## Cu2AgCo in Pmm2, under uniaxial strain of -1.6% in the [001] direction
LDA results
net magnetic moment μ: 0.35 Bohr magnetons per atom

## Co6RuW in P-6m2
MACE-MPA-0 (machine-learned potential) results
remark: without LO-TO splitting
highest phonon wavenumber at q = 0 (without LO–TO splitting): 252 cm-1

## alpha-cristobalite GeO2 in P41212, +1.6% biaxial strain in the (110) plane
MACE-MPA-0 (machine-learned potential) results
E_strain: 1.040 meV atom⁻¹
⟨σ_∥⟩ (tension positive): 0.654 GPa

## InAl2As2Sb in Imm2, -1% uniaxial strain along [001]
PBEsol results
harmonic average of the effective mass of holes over crystal directions: 0.119 m₀

## SnZnS2 in R-3m
PET-OMat-S (machine-learned potential) results
atomic volume: 20.6 Å^3/atom

## Ni3PtGeSi3 in Pm, under uniaxial strain of -1.5% in the [100] direction
PBEsol results
atomic volume: 12.9 Å^3/atom

## PdPtFe2 in Cmmm
PBEsol results
atomic volume: 13.4 Å^3/atom

## Cd4MgTe5 in Imm2, +2.4% (010) biaxial strain
MACE-MPA-0 (machine-learned potential) results
atomic volume: 37.4 Å^3/atom

## SnTiPb2O6 in I4mm, +1.5% equibiaxial strain in (001), other strain components zero
revPBE results
conduction-band effective mass: 0.89 m₀

## SrCaMg4Sb4 in P2/m
PET-OMat-S (machine-learned potential) results
remark: without LO-TO splitting
highest phonon wavenumber at q = 0 (without LO–TO splitting): 255 cm-1

## Ti2CTe2 in I4/mmm
rev-vdW-DF2 results
atomic volume: 22.3 Å^3/atom

## PbCdCs2Br6 in Fm-3m, -1% (001) biaxial strain
PET-OMat-S (machine-learned potential) results
E_strain: 1.158 meV atom⁻¹
⟨σ_∥⟩ (tension positive): -0.483 GPa

## MoSnTe4, nanosheet
PBEsol results
density of electronic states g(E) within roughly 0.2 eV on either side of the Fermi level: 0.716 states/eV per atom

## AlGaCu2O4 in P-3m1, same cell size and shape as Cu2InAlO4
rSCAN results
remark: doubtful
harmonic average of the effective mass of holes over crystal directions: 4.025 m₀

## HfWS3Se, nanosheet, same cell size and shape as WMoS3Se
PBE results
density of electronic states g(E) within roughly 0.2 eV on either side of the Fermi level: 0.479 states/eV per atom

## GaSc5Y2N8 in P4/mmm, +2% (001) biaxial strain
PBEsol results
remark: without LO-TO splitting
highest phonon wavenumber at q = 0 (without LO–TO splitting): 656 cm-1